Computed values

According to r²SCAN-D4/SMD//B3LYP-D4, the wet-etch step in which aqueous F⁻ breaks the Si-Ge bond of the SiGe cluster model SiH3-GeH3 (extra explicit waters: 3, etchant: 1 M, mechanism: associative) (remark: this method missed its lab check; no saddle was found, so a constrained structure stands in for it; in ωB97M-V/SMD it lies below a neighboring minimum, so is no barrier from that side) has a G_rel(TS2) at 25 °C (Si–Ge bond rupture, isolated reactants = 0) of 62.0 kJ mol⁻¹.

According to PBE0-D3(BJ)/SMD//B3LYP-D4, the aqueous cleavage of the Si-N bond of Si(NH2)3-NH2 (a cluster model of silicon nitride) by water (helped by acetic acid) (extra explicit waters: 3, etchant: 1 M, mechanism: associative) (remark: this method missed its lab check; in ωB97M-V/SMD it lies below a neighboring minimum, so is no barrier from that side) has a ΔG‡(TS2, H transfer) measured from the separated reactants at 25 °C of -16.6 kJ mol⁻¹.